{"compound": "Zn7Au2Cu2", "space_group": "No. 12", "method": "DFT-r2SCAN", "colour CIELAB (L*)": 85, "colour CIELAB (a*)": 2, "colour CIELAB (b*)": -2, "colour CIELAB (C*)": 3}